First-principles data

Si2TaZr (Immm, #71) by PBEsol -> average DOS within approximately ±0.2 eV of the Fermi level 0.456 states/eV per atom, mean carrier speed at the Fermi energy 6.204 10⁵ m/s
SiGe (Cm), -0.8% biaxial strain in the (001) plane by HSE06@PBE -> calculated Eg (direct) 1.216 eV
AlMoN2 (P3m1, #156) by PET-OMAD-S (machine-learned potential) -> lowest optical-branch frequency at the BZ center (negative for an imaginary mode) 178.2 cm⁻¹
GeSSn4Te4 (R3m, #160), under biaxial strain of +3% in the (11-20) plane by optB88-vdW -> calculated Eg (direct) 0.460 eV
B2Fe2Ga (Cmmm, #65) by r2SCAN -> average DOS within approximately ±0.2 eV of the Fermi level 0.196 states/eV per atom, electron spin polarization in an energy window around EF 12.81 %, highest spin magnetic moment among all atomic sites 1.638 μB
MgO6Sn5 (P4mm, #99) by PBE+D3(BJ) -> average volume per atom 17.3 Å^3/atom
PSbScTa (P-6m2, #187), ordered P-6m2 structure with 35% unlike-atom pairs by RPBE (remark: doubtful: it includes the strain energy of another functional's geometry) -> energy difference ΔE with respect to the P-6m2 arrangement having 30% dissimilar-atom pairs -16.13 meV atom⁻¹
Al3O6Y (C2/m, #12), under biaxial strain of -0.75% in the (001) plane by PBE -> energy relative to the unstrained structure 1.511 meV atom⁻¹, avg. in-plane stress (+ = tension) -2.516 GPa
WZ indium phosphide, under uniaxial strain of +1.2% in the [0001] direction by PBEsol -> average lateral strain -0.264 %
AsGa3P2 (Cc, #9) by PBEsol -> formation enthalpy -0.37 eV per atom
PtS4Sn (P3m1, #156), under biaxial strain of +1.6% in the (0001) plane by WC -> average electron effective mass 0.54 mₑ
GeMg3O4 (Cm, #8), at p = 3 GPa by HSE06@PBE -> calculated Eg (direct) 3.826 eV